Crystal  Symmetry  System  Theory  ΔEf [eV]
ordered Ga₀.₅Al₀.₅P  Pmn2₁, #31  neutral missing aluminum atom, 32-atom supercell, referenced to the pure elements  PBE  4.96